Calculated properties

## lithium iron tungsten oxide LiFeW2O8 [C2/c, #15]
r2SCAN+U results
ΔE_f: -2.17 eV atom⁻¹